the RuAl(100) surface reaction of H<sub>2</sub>O* with O* to yield 2 OH* (terminating layer Al) was studied in optB88-vdW//rev-vdW-DF2 (remark: the same calculation in rev-vdW-DF2 missed its lab check; no saddle, as the path falls straight to the products; the top lies below the separated reactants or products), where its energy of the proposed path's top above the separately adsorbed reactants equals -0.01 eV.